Calculated properties

According to RPBE ΔSCF on r²SCAN+rVV10 geometries, a surface Ta atom (bonded to H and 10 Ta; level with the adsorbate-free surface's top heavy atom) beside reacted Ru(EtCp)2 (split into C14H17Ru (on Ta) and H (on Ta)) on bare Ta(110) (coverage 0.81 per nm²) (remark: its lab check passed, but had no case like this; other products may be lower) has a Ta 4f7/2 core-level binding energy (CLBE, Fermi-level reference, aligned to one measured peak) of 21.97 eV and a Ta 4f7/2 binding energy shift relative to the substrate peak of 0.40 eV.

According to r²SCAN ΔSCF on r²SCAN+rVV10 geometries, a surface Ta atom (bonded to 5 N, and to C of the adsorbate; 0.6 Å below the adsorbate-free surface's top heavy atom; one of 2 alike) beside reacted CF2 (split into C (on N and Ta) and 2 × F (on Ta)) on clean c-TaN(100) with a distorted structure (coverage = 0.65/nm2) (remark: its lab check passed, but had no case like this; the thin slab distorts; the surface is metastable, as it has a lower form; the slab is probably too thin, so it may be 0.4 eV off; its calibration, in a metal, may not carry over; other products may be lower) has a Ta 4f7/2 core-level binding energy (CLBE, Fermi-level reference, aligned to one measured peak) of 24.05 eV.